First-principles data

GAM predicts that the SrPtZn (100) surface in #129 (6.5-Å-thick slab) (remark: doubtful: it includes the strain energy of another functional's geometry) has a surface energy γ of 0.60 J/m^2.